DFT results

[DD-RSH-CAM] BiSbTe3 [P2/m], Li at the Bi position (LiBi), atomically ordered alloy: nearest-neighbour distance d_NN of Li (neighbour: Te), charge -2 = 2.90 Å, Li off-site displacement, q = -2 = 0.04 Å